Ta2Cr4Ge3C3 [C2/c, #15]
functional: r²SCAN
calculated electronic band gap E_g with SOC included: 0.00 eV

barium rhenium fluoride BaReF8 [P4/nmm, #129]
functional: r²SCAN shifted to the HSE06 gap
refractive index at 589 nm (E ⊥ c): 1.73
refractive index n in the crystallographic c direction at λ = 589 nm: 1.69

Na2BiNpSe4 [P2/m]
functional: r²SCAN+rVV10
mean Bader charge on sodium atoms: 0.86 e
mean Bader charge on bismuth atoms: 1.19 e
mean Bader charge on neptunium atoms: 1.79 e
mean Bader charge on selenium atoms: -1.17 e

scandium nickel silver carbide Sc2NiAgC [P4/mmm, #123]
functional: r²SCAN
calculated E_gap: 0.00 eV

C16H22N2O4S [P1, #1]
functional: r²SCAN+rVV10
VB1–VB2 splitting: 0.95 eV

strontium palladium antimonide SrPd2Sb [Pna21, #33]
functional: r²SCAN
E_form: -0.85 eV per atom

CoTeSe2 [P21/m, #11]
functional: r²SCAN+rVV10
per-atom electron population of the occupied Co(3d) states: 7.7
occupied Co 3d band center relative to the Fermi level: -1.73 eV
per-atom electron population of the occupied Te(5s) states: 1.9
occupied Te 5s band center relative to the Fermi level: -11.47 eV
per-atom electron population of the occupied Te(5p) states: 3.9
occupied Te 5p band center relative to the Fermi level: -3.18 eV

Mg4As2O [I4/mmm, #139]
functional: r²SCAN
bulk modulus B_0: 83 GPa

manganese palladium antimonide Mn2Pd3Sb [P-3m1, #164]
functional: r²SCAN
d_NN(Mn–Pd): 2.64 Å
d_NN(Pd–Sb): 2.75 Å

Ba3U2PuO9 [Cm]
functional: HSE06
calculated E_gap: 2.01 eV

CaLaCuSe2S [Cmcm, #63]
functional: r²SCAN
G-modulus: 25.6 GPa
Young modulus: 66.2 GPa
lateral contraction ratio ν: 0.29
ρ: 4.99 g cm⁻³
bulk modulus B: 52.7 GPa
A_U: 0.80

Ni-Rh compound Ni4Rh [I4/m, #87]
functional: r²SCAN
electric field gradient V_zz at Ni: 0.81 ×10²¹ V/m²
EFG asymmetry parameter η at the Ni site: 0.67
modulus of the nickel nuclear quadrupole coupling e²Qq/h: 3.19 MHz
max. NQR freq. (Ni): 1.71 MHz
electric field gradient V_zz at Rh: 0.57 ×10²¹ V/m²
EFG asymmetry parameter η at the Rh site: 0.00